Simulation summary

Formula	Symmetry	Method	Hill-averaged shear modulus G<sub>H</sub> [GPa]	Modulus of elasticity (Hill average) [GPa]	Voigt-Reuss-Hill Poisson ratio ν<sub>VRH</sub>	Polycrystalline longitudinal elastic wave velocity v<sub>l</sub> [km/s]	Polycrystalline shear wave velocity [km/s]
CsKLiSb	P21/m	AM05	7.24	18.37	0.269	2.667	1.499
ordered K<sub>0.25</sub>Cs<sub>0.75</sub>I	Cmmm	GGA-PBEsol	4.74	12.36	0.302	2.123	1.130